When NbSi3CGe3 (Pmm2) is calculated with DFT-PBEsol, the density of states within about 0.2 eV of the Fermi energy is 0.480 states/eV per atom. We ran r²SCAN+SOC on MgPb3Sn2Se6 (P3m1) and found that its V/N is 27.2 Å³ per atom. We ran SCAN on ordered TiGe0.5Si1.5 (P4/mmm) (same cell size and shape as W2GeSi3) and found that its computed E_gap is 0.00 eV. We ran DFT (LDA) on β1-Cu3Al (under biaxial strain of +1% in the (111) plane) and found that its V/N is 11.6 Å³ per atom. When Cs2PbCl2At2 (I4/mmm) (under uniaxial strain of +2% in the [110] direction) is calculated with DFT (LDA), the V/N is 41.3 Å³ per atom. We ran DFT (r2SCAN) on LaZn2InGe (Imm2) and found that its density ρ is 7.148 g/cm^3, its average nearest-neighbor distance is 2.662 Å, its a-axis lattice constant is 4.346 Å, its lattice parameter b is 4.422 Å, its length of lattice vector c is 11.05 Å and its mean bond length between the In site and its 4 nearest neighbours is 2.687 Å. When ZnPd2Cu (Fm-3m) is calculated with AM05, the softest optical mode frequency at q = 0 (negative if unstable) is 163.1 cm-1. When SrMg2Sb2 (P-3m1) is calculated with B3LYP, the computed direct band gap is 2.619 eV. When 21R-carborundum is calculated with DD-r²SCANH, the computed direct band gap is 4.322 eV. In the lab, SiC (3C, F-43m) shows a smallest direct gap of 6.0 eV (298 K). We ran DFT (r2SCAN) on CaCdCu4O6 (Pmm2) (remark: without LO-TO splitting) and found that its highest optical phonon frequency at Γ is 612 cm-1. When LuInV2O8 (I-4m2) is calculated with DFT (r2SCAN), the V/N is 12.5 Å³ per atom. When Be4ZnCd3Se8 (P1) is calculated with MACE-MPA-0 (machine-learned potential), the bulk modulus B is 59 GPa. When In2BP3 (I-4m2) is calculated with DFT (LDA), the V/N is 19.6 Å³ per atom. We ran rSCAN on RaCaSe2 (R-3m) and found that its computed E_gap is 2.33 eV. When ordered Hf0.5Ti0.5Mo3 (Cmmm) is calculated with hybrid DFT (HSE06), the density of states within about 0.2 eV of the Fermi energy is 0.594 states/eV per atom. When Pb2AlTaO6 (Fm-3m) is calculated with HSE06+BSE, the refractive index at 589 nm including excitonic effects is 2.699. When BaMgSF2 (P4mm) is calculated with MN12-SX, the computed direct band gap is 3.954 eV. We ran DFT-PBEsol on HfPtZn2 (F-43m) and found that its heat of formation is -0.58 eV/atom. We ran DFT-PBEsol on ZrAuGa (P-6m2) and found that its density of states within about 0.4 eV of the Fermi energy is 0.410 states/eV per atom. We ran r²SCAN+D3(BJ) on NbSnS2Se2 (P-6m2) (at 2 GPa) and found that its a-axis lattice constant is 3.499 Å, its length of lattice vector c is 11.96 Å, its density ρ is 5.677 g/cm^3, its average nearest-neighbor distance is 2.594 Å, its minimum first-shell distance around Se is 2.678 Å and its longest Se–neighbour distance in the first coordination sphere is 2.678 Å. We ran r²SCAN+D3(BJ) on In3GaSe2S2 (R3m) (biaxially strained by +2% in the (0001) plane, cell otherwise fixed) (remark: without LO-TO splitting) and found that its highest optical phonon frequency at Γ is 278 cm-1. We ran DFT (r2SCAN) on MgGe2O5 (Cmcm) and found that its mean electronic dielectric constant ε∞ is 3.521 and its zero-frequency electronic refractive index (directional average) is 1.877. We ran MACE-MPA-0 (machine-learned potential) on CoPd3Ni4 (P4/mmm) and found that its V/N is 12.7 Å³ per atom. We ran r²SCAN+rVV10 on SnPbGe2Te6 (P312) (+1% biaxial strain in the (0001) plane, other dimensions held) and found that its softest optical mode frequency at q = 0 (negative if unstable) is 25.59 cm-1. When Na2AgAsSe4 (I-4) is calculated with DFT (r2SCAN), the softest optical mode frequency at q = 0 (negative if unstable) is 24.30 cm-1. When In5As3SO2 (Pmm2) (under uniaxial strain of -1.6% in the [100] direction) is calculated with DFT (r2SCAN), the softest optical mode frequency at q = 0 (negative if unstable) is -28.45 cm-1. We ran v2-sregTM on CoCuIn3 (P3m1) (under biaxial strain of +3% in the (11-20) plane) and found that its density of states within about 0.2 eV of the Fermi energy is 0.405 states/eV per atom. When RuPt3 (P4/mmm) is calculated with PBEsol+DMFT, the max. long-lived d moment (PM state) is 0.248 Bohr magnetons, the largest unscreened (instantaneous) d-shell local moment is 1.594 Bohr magnetons and the effective mass enhancement is 1.106. We ran DFT (r2SCAN) on Ba2SrO3 (Cmcm) (pressure: 4.5 GPa) (remark: without LO-TO splitting) and found that its highest optical phonon frequency at Γ is 475 cm-1. When AlBN2 (Pmc21) is calculated with DFT (r2SCAN) (remark: without LO-TO splitting), the highest optical phonon frequency at Γ is 1014 cm-1. When TiIrCoGe (I-4m2) is calculated with DFT-PBEsol, the softest optical mode frequency at q = 0 (negative if unstable) is 118.6 cm-1. When InGa2Al3Sb6 (P3m1) is calculated with DFT (r2SCAN) (remark: without LO-TO splitting), the highest optical phonon frequency at Γ is 328 cm-1.